Calculated properties

optB88-vdW//rev-vdW-DF2 gives the reaction MoO2I2(g) + 2 NH3(g) → Mo(s) + H2(g) + I2(g) + N2(g) + 2 H2O(g) (remark: this method missed its lab check, putting depositions too far uphill) an electronic reaction energy of 2.41 eV, a reaction free energy with each gas at 1 bar (200 °C) of 0.99 eV, a reaction free energy with each gas at 1 bar (300 °C) of 0.75 eV and a reaction free energy with each gas at 1 bar (400 °C) of 0.51 eV.

r2SCAN+rVV10//rev-vdW-DF2 predicts that the reaction 5 Ti(N(CH3)2)2Cl2(g) + 3 SiCl4(g) + 6 H2(g) → Ti5Si3(s) + 10 CH3NCH2(g) + 22 HCl(g) (remark: this method missed its lab check, putting depositions too far uphill) has an electronic reaction energy of 36.12 eV, a reaction free energy with each gas at 1 bar (200 °C) of 22.10 eV, a reaction free energy with each gas at 1 bar (300 °C) of 19.55 eV and a reaction free energy with each gas at 1 bar (400 °C) of 16.99 eV.

rev-vdW-DF2 gives the formation of solid RhAl from RhCl(CO)2(g) and 2 Al(CH3)3(g) with release of Al(CH3)2Cl(g), 2 CO(g) and 4 CH3(g) (remark: this method missed its lab check, putting depositions too far uphill) an electronic reaction energy of 4.29 eV, a reaction free energy with each gas at 1 bar (200 °C) of 1.46 eV, a reaction free energy with each gas at 1 bar (300 °C) of 0.95 eV and a reaction free energy with each gas at 1 bar (400 °C) of 0.46 eV.

r2SCAN+rVV10//rev-vdW-DF2 gives the reaction CoH(PF3)4(g) + 7/6 (CH3)2NNH2(g) → Co(s) + 4 PF3(g) + HCN(g) + 4/3 CH4(g) + 4/3 NH3(g) (remark: this method missed its lab check, putting depositions too far uphill) an electronic reaction energy of 2.06 eV, a reaction free energy with each gas at 1 bar (200 °C) of -2.47 eV, a reaction free energy with each gas at 1 bar (300 °C) of -3.33 eV and a reaction free energy with each gas at 1 bar (400 °C) of -4.17 eV.